Task: estimate the r²SCAN result for BiCuSr (P63/mmc, hexagonal).
Answer: mass per unit volume 7.19 g/cm3, energy relative to the most stable decomposition products 33 meV per atom, E_coh 3.30 eV/atom and N(EF) 0.01 per eV per atom

Q: What does G0W0 from HSE06 give for RuAs12O20 (I23, cubic) (start: HSE06)?
A: The smallest direct quasiparticle gap from G0W0 on top of HSE06 is 2.74 eV and the smallest vertical gap relative to the band gap Eg, both from HSE06-based G₀W₀ is 0.02 eV.